[PBE+D3(BJ)] Cd3Bi2S2Cl8 in C2/m: avg. NN distance at the Cd site (2 neighbors) = 2.434 Å